Calculations on Na<sub>6</sub>AsPS<sub>8</sub> (Pm) (uniaxially strained by +1% along [001]) with r2SCAN+rVV10 (remark: doubtful) yield a m<sub>e</sub>* of 1.97 m0. With r2SCAN, we obtain for LiTaS<sub>3</sub> (Pnma) (biaxially strained by +1% in the (010) plane) a d<sub>max</sub> from Li to its first coordination shell of 2.512 Å. With PBEsol, we obtain for Ba<sub>2</sub>Ag<sub>2</sub>TiSe<sub>4</sub>S (Cm) an atomic volume of 24.3 Å³ per atom. Calculations on FeCo3Ni3 (I4mm) with PBEsol+DMFT yield a calculated band gap of 0.00 eV. Calculations on ordered NiAl<sub>0.5</sub>In<sub>0.5</sub> (Pmma) (shear strain of +3.6% between the [010] and [100] directions) with HSE06 yield a mean density of states in a window of roughly ±0.4 eV centred on E<sub>F</sub> of 0.324 states/eV per atom, an E<sub>strained</sub> − E<sub>unstrained</sub> of 2.978 meV per atom and a shear stress of 1.704 GPa. Measurements on unstrained AgInSe2 (chalcopyrite, I-42d) find a band gap of 1.24 eV. Calculations on tetragonal AgInSe<sub>2</sub> (uniaxially strained by +1.6% along [001]) with evGW0@r2SCAN yield a calculated smallest valence-to-conduction band gap at the same k-point of 0.718 eV and a median photon energy hν for optical transitions of 4.689 eV. Calculations on Ir<sub>4</sub>Al<sub>5</sub>Ge (Cmmm) with PET-OMAD-S (machine-learned potential) yield an atomic volume of 14.1 Å³ per atom. Calculations on Ti<sub>2</sub>NbTe<sub>4</sub> (C2/m) (biaxially strained by +2.25% in the (001) plane) with TM yield a mean density of states in a window of roughly ±0.2 eV centred on E<sub>F</sub> of 0.735 states/eV per atom, a spin polarization ratio near the Fermi energy of 5.37 % and a highest spin moment of any atom of 0.547 μ_B. Calculations on C<sub>5</sub>H<sub>12</sub>Cl<sub>2</sub>N<sub>4</sub>OZn (P-1) (under an applied pressure of 6 GPa) with rVV10 yield a m<sub>e</sub>* of 2.11 m0. Calculations on CdScSbS (R3m) with B3PW91 yield a calculated band gap of 1.51 eV. Calculations on NbSe (Cmcm) with r2SCAN yield a density of 8.013 g/cm³, an avg. NN distance r<sub>NN</sub> of 2.641 Å, a lattice constant a of 3.427 Å, a b-axis length of 5.944 Å, a c-axis length of 6.994 Å and an average nearest-neighbor distance at the 6-coordinate Nb site of 2.642 Å. With rVV10, we obtain for La2SnBr2 (R-3m) (+1% biaxial strain in the (0001) plane) an E<sub>strained</sub> − E<sub>unstrained</sub> of 1.324 meV per atom and a direction-averaged in-plane stress σ<sub>ip</sub> (positive for tension) of 0.587 GPa.